Relaxed structures from a DFT study of one F atom on free-standing graphene with a 21.8° tilt boundary of pentagons and heptagons

They can include metastable forms, forms that only their symmetry keeps from distorting, and reference structures, such as a clean host or a free molecule. Many lattices were held, and may come from another functional. Learned potentials proposed many of the starting structures, and made any amorphous part.

A sheet (96 C and 1 F atoms), relaxed in r2SCAN+rVV10:
97
Lattice="13.0581 0 0 0 19.3566 0 0 0 14" pbc="T T F"
C 2.803 7.299 5.836
C 13.036 7.961 5.848
C 5.112 8.292 5.844
C 2.316 8.571 5.785
C 8.849 8.567 5.81
C 0.964 8.957 5.797
C 7.493 8.957 5.813
C 3.17 9.678 5.781
C 4.558 9.677 5.817
C 9.7 9.675 5.787
C 11.087 9.676 5.821
C 0.963 10.397 5.802
C 7.494 10.396 5.799
C 2.318 10.784 5.794
C 8.848 10.783 5.785
C 5.112 11.065 5.845
C 11.641 11.064 5.839
C 6.507 11.392 5.84
C 13.036 11.39 5.844
C 9.333 12.057 5.829
C 2.32 4.939 5.95
C 4.677 5.808 5.92
C 1.846 6.262 5.888
C 8.376 6.259 5.945
C 0.45 6.588 5.892
C 6.981 6.589 5.914
C 4.217 7.156 5.862
C 10.749 7.15 5.902
C 9.333 7.296 5.883
C 6.506 7.963 5.857
C 11.641 8.287 5.857
C 2.804 12.056 5.856
C 4.219 12.199 5.876
C 10.748 12.2 5.853
C 0.452 12.766 5.893
C 6.982 12.766 5.877
C 1.846 13.092 5.91
C 8.377 13.095 5.875
C 4.679 13.549 5.935
C 11.206 13.552 5.908
C 6.064 13.844 5.935
C 12.592 13.844 5.936
C 8.851 14.423 5.937
C 4.21 3.411 6.03
C 1.381 3.862 6.017
C 6.525 4.158 6.027
C 13.053 4.154 6.038
C 3.737 4.737 5.959
C 8.845 4.934 6.045
C 6.062 5.513 5.953
C 12.59 5.51 5.968
C 11.209 5.803 5.977
C 2.32 14.418 5.99
C 3.742 14.618 5.998
C 10.272 14.623 5.95
C 6.528 15.2 5.995
C 13.056 15.197 6.017
C 7.915 15.498 5.996
C 10.746 15.954 6.043
C 6.077 1.712 6.131
C 3.251 2.378 6.088
C 1.841 2.524 6.078
C 5.604 3.084 6.063
C 7.91 3.864 6.087
C 10.274 4.724 6.077
C 1.383 15.488 6.054
C 4.215 15.945 6.073
C 5.609 16.273 6.067
C 12.138 16.273 6.086
C 1.844 16.836 6.141
C 8.375 16.847 6.077
C 9.792 16.991 6.117
C 6.084 17.651 6.124
C 7.482 17.98 6.131
C 2.889 0 6.216
C 8.03 0.007 6.237
C 5.091 0.726 6.168
C 3.74 1.107 6.172
C 0.931 1.384 6.175
C 7.478 1.382 6.192
C 8.369 2.515 6.202
C 12.142 3.076 6.18
C 10.742 3.412 6.223
C 3.256 16.977 6.151
C 12.611 17.647 6.22
C 0.952 17.975 6.203
C 3.744 18.25 6.21
C 5.096 18.634 6.185
C 1.5 19.349 6.217
C 12.627 1.723 6.274
C 9.78 2.372 6.346
C 10.283 18.255 6.3
C 9.421 0.013 6.397
C 11.627 18.615 6.368
C 10.242 1.112 6.542
C 11.659 0.715 6.754
F 11.862 0.695 8.219

A sheet (96 C and 1 F atoms), relaxed in r2SCAN+rVV10:
97
Lattice="13.0581 0 0 0 19.3566 0 0 0 14" pbc="T T F"
C 5.093 0.723 6.008
C 3.743 1.109 6.005
C 10.278 1.102 6.047
C 7.479 1.38 6.035
C 6.081 1.707 6.023
C 3.256 2.383 6.039
C 5.608 3.086 6.039
C 4.216 3.416 6.049
C 8.366 16.834 6.042
C 9.782 16.977 6.032
C 7.473 17.97 6.033
C 10.265 18.246 5.996
C 8.03 19.354 6.016
C 9.421 19.351 5.999
C 2.887 0.006 6.077
C 11.632 0.721 6.088
C 0.956 1.391 6.135
C 12.614 1.711 6.13
C 9.788 2.373 6.076
C 1.848 2.531 6.09
C 8.373 2.515 6.061
C 12.139 3.085 6.127
C 10.746 3.41 6.114
C 1.385 3.874 6.107
C 7.913 3.865 6.078
C -0.001 4.164 6.129
C 6.528 4.16 6.068
C 3.742 4.743 6.082
C 10.272 4.739 6.123
C 2.322 4.945 6.102
C 8.85 4.938 6.108
C 6.064 5.516 6.091
C 12.593 5.517 6.138
C 4.68 5.812 6.096
C 11.208 5.81 6.14
C 1.846 6.27 6.125
C 8.376 6.265 6.123
C 0.453 6.595 6.14
C 6.983 6.592 6.115
C 4.22 7.161 6.119
C 10.749 7.16 6.15
C 2.806 7.304 6.131
C 9.335 7.302 6.146
C 6.507 7.966 6.13
C 5.114 8.293 6.129
C 7.494 8.959 6.148
C 4.559 9.678 6.143
C 7.494 10.396 6.149
C 5.113 11.061 6.143
C 6.507 11.389 6.139
C 9.334 12.054 6.146
C 6.981 12.76 6.127
C 8.375 13.089 6.125
C 4.681 13.542 6.143
C 6.063 13.836 6.122
C 8.846 14.414 6.101
C 10.27 14.615 6.114
C 6.526 15.192 6.097
C 7.909 15.486 6.077
C 4.215 15.939 6.141
C 10.74 15.941 6.089
C 5.609 16.267 6.098
C 12.131 16.269 6.15
C 6.08 17.64 6.064
C 3.742 18.251 6.122
C 5.084 18.628 6.062
C 11.632 18.629 6.062
C 1.513 0.04 6.163
C 13.035 7.969 6.154
C 11.643 8.294 6.158
C 2.318 8.575 6.151
C 8.848 8.573 6.158
C 0.964 8.961 6.16
C 3.171 9.679 6.156
C 9.7 9.68 6.166
C 11.089 9.681 6.166
C 0.965 10.398 6.171
C 2.319 10.784 6.168
C 8.849 10.783 6.158
C 11.641 11.064 6.167
C 13.039 11.395 6.174
C 2.804 12.054 6.165
C 4.22 12.196 6.151
C 10.748 12.198 6.155
C 0.453 12.762 6.181
C 1.847 13.089 6.175
C 11.207 13.548 6.152
C 12.593 13.847 6.18
C 2.323 14.412 6.179
C 3.742 14.614 6.158
C 13.05 15.193 6.2
C 1.391 15.492 6.216
C 3.254 16.971 6.18
C 12.585 17.641 6.168
C 1.864 16.808 6.25
C 0.939 17.991 6.514
F 0.897 18.065 8.004

A sheet (96 C and 1 F atoms, net moment 0.5 μB), relaxed in r2SCAN+rVV10:
97
Lattice="13.0581 0 0 0 19.3566 0 0 0 14" pbc="T T F"
C 2.318 8.571 5.817
C 8.846 8.571 5.827
C 0.963 8.959 5.827
C 7.491 8.958 5.838
C 3.17 9.678 5.805
C 9.698 9.678 5.814
C 0.963 10.398 5.826
C 7.491 10.398 5.837
C 2.318 10.785 5.814
C 8.846 10.785 5.825
C 0.452 6.593 5.943
C 6.98 6.589 5.948
C 4.218 7.155 5.919
C 10.747 7.157 5.917
C 2.804 7.3 5.89
C 9.331 7.3 5.894
C 6.505 7.964 5.891
C 13.035 7.965 5.884
C 5.111 8.291 5.887
C 11.64 8.292 5.885
C 4.557 9.678 5.85
C 11.086 9.678 5.852
C 5.111 11.066 5.885
C 11.64 11.065 5.882
C 6.505 11.393 5.888
C 13.035 11.391 5.881
C 2.804 12.056 5.886
C 9.331 12.057 5.889
C 4.218 12.201 5.915
C 10.747 12.199 5.912
C 0.452 12.764 5.938
C 6.98 12.767 5.942
C 8.375 13.094 5.95
C 10.271 4.736 6.046
C 8.847 4.937 6.034
C 6.062 5.513 6.014
C 12.591 5.517 6.006
C 4.678 5.805 5.996
C 11.208 5.809 5.986
C 1.846 6.265 5.956
C 8.375 6.263 5.956
C 1.846 13.092 5.951
C 11.208 13.548 5.98
C 4.678 13.551 5.991
C 6.062 13.843 6.008
C 12.592 13.84 6.001
C 2.321 14.416 6.045
C 8.847 14.42 6.028
C 10.271 14.621 6.039
C 10.745 3.413 6.135
C 1.385 3.871 6.123
C 7.913 3.865 6.099
C 6.525 4.157 6.093
C 13.056 4.163 6.093
C 3.741 4.735 6.07
C 2.321 4.941 6.05
C 3.741 14.622 6.065
C 6.525 15.2 6.088
C 13.056 15.194 6.087
C 1.385 15.486 6.118
C 7.913 15.492 6.094
C 10.745 15.943 6.129
C 7.478 1.383 6.22
C 9.788 2.374 6.206
C 8.373 2.517 6.174
C 5.61 3.084 6.184
C 12.138 3.091 6.162
C 4.211 3.407 6.19
C 4.211 15.95 6.186
C 5.61 16.272 6.18
C 12.138 16.266 6.157
C 8.373 16.839 6.17
C 9.788 16.983 6.201
C 6.083 17.649 6.248
C 7.478 17.973 6.218
C 8.034 0 6.254
C 9.422 0 6.3
C 11.633 0.715 6.309
C 10.275 1.105 6.295
C 0.941 1.417 6.331
C 6.083 1.708 6.251
C 12.621 1.718 6.262
C 3.259 2.38 6.323
C 1.843 2.529 6.258
C 1.843 16.828 6.254
C 3.259 16.976 6.32
C 12.621 17.639 6.258
C 0.941 17.94 6.328
C 10.275 18.251 6.293
C 11.633 18.642 6.308
C 5.101 0.717 6.37
C 5.101 18.639 6.369
C 3.737 1.101 6.46
C 3.737 18.255 6.458
C 2.908 0 6.551
C 1.464 0 6.71
F 1.18 -0.001 8.195

A sheet (96 C and 1 F atoms, net moment 0.9 μB), relaxed in r2SCAN+rVV10:
97
Lattice="13.0581 0 0 0 19.3566 0 0 0 14" pbc="T T F"
C 5.1 0.72 5.95
C 5.102 18.637 5.948
C 2.896 -0.001 5.973
C 8.034 -0.001 5.984
C 9.423 -0.001 5.977
C 3.744 1.105 5.964
C 10.27 1.103 5.98
C 7.48 1.383 5.985
C 6.085 1.71 5.987
C 3.259 2.376 6.039
C 9.788 2.371 5.999
C 8.372 2.516 6.001
C 5.609 3.085 6.03
C 7.912 3.865 6.043
C 3.255 16.982 6.029
C 6.086 17.648 6.003
C 7.48 17.973 6.028
C 3.743 18.252 5.959
C 11.632 0.706 6.072
C 0.949 1.382 6.108
C 12.621 1.708 6.103
C 1.846 2.518 6.092
C 12.142 3.081 6.094
C 4.216 3.411 6.059
C 10.747 3.41 6.061
C 1.385 3.864 6.119
C -0.001 4.158 6.122
C 6.527 4.16 6.057
C 3.742 4.738 6.107
C 10.274 4.732 6.091
C 2.321 4.938 6.128
C 8.848 4.936 6.08
C 6.063 5.515 6.1
C 12.592 5.513 6.139
C 4.678 5.809 6.12
C 11.209 5.807 6.131
C 8.375 6.262 6.119
C 6.98 6.591 6.124
C 4.676 13.55 6.148
C 6.061 13.841 6.136
C 3.74 14.621 6.133
C 6.527 15.197 6.103
C 7.913 15.489 6.124
C 4.215 15.946 6.066
C 5.608 16.27 6.052
C 1.843 16.847 6.121
C 8.377 16.841 6.1
C 10.28 18.253 6.073
C 11.624 18.654 6.146
C 1.503 19.348 6.08
C 1.847 6.264 6.155
C 0.452 6.591 6.162
C 4.218 7.158 6.153
C 10.748 7.156 6.155
C 2.804 7.3 6.17
C 9.332 7.299 6.153
C 6.505 7.965 6.153
C 13.035 7.964 6.182
C 5.11 8.293 6.162
C 11.639 8.29 6.179
C 2.316 8.572 6.197
C 8.845 8.569 6.182
C 0.963 8.957 6.201
C 7.49 8.957 6.177
C 3.167 9.678 6.2
C 4.555 9.678 6.182
C 9.697 9.676 6.2
C 11.085 9.676 6.196
C 0.961 10.397 6.21
C 7.489 10.396 6.188
C 2.315 10.784 6.208
C 8.844 10.782 6.201
C 5.107 11.066 6.176
C 11.637 11.061 6.203
C 6.504 11.39 6.175
C 13.034 11.388 6.206
C 2.8 12.058 6.195
C 9.33 12.053 6.196
C 4.216 12.198 6.176
C 10.745 12.193 6.203
C 0.45 12.762 6.205
C 6.979 12.764 6.163
C 1.842 13.092 6.196
C 8.372 13.09 6.174
C 11.206 13.545 6.209
C 12.588 13.838 6.212
C 2.313 14.426 6.175
C 8.846 14.418 6.163
C 10.27 14.616 6.195
C 13.048 15.196 6.235
C 1.383 15.493 6.195
C 10.749 15.941 6.222
C 9.786 16.986 6.15
C 0.972 17.986 6.17
C 12.128 16.25 6.28
C 12.621 17.665 6.53
F 12.649 17.716 8.052
